formula & system & method & remark & segregation energy relative to a substitutional site in bulk Mo (negative = favorable segregation) [eV] \\
\hline
Ti at the bcc Mo Σ13 (431)[$\bar{1}$11] symmetric tilt boundary & solute on the Mo site 1.7 Å away from the interface plane, boundary area of 1.01 nm² per solute atom & r²SCAN & this method missed its lab check & 0.20 \\